Calculated properties

baddeleyite-type hafnium oxide, interstitial iron atom, charge +3, spin 3/2, about Ci symmetry, nucleus: Hf with 7 O at 2.04 to 2.29 Å, 3.8 Å from the atom with the most spin, mean of 2 alike | DD-PBE0 on HSE06 geometries (remark: hardly checked against measurements for such a metal; the isotropic part lacks core polarization) | isotropic ¹⁷⁷Hf hyperfine coupling a 1.22 MHz | axial ¹⁷⁷Hf hyperfine coupling b (A∥ = a + 2b) 0.15 MHz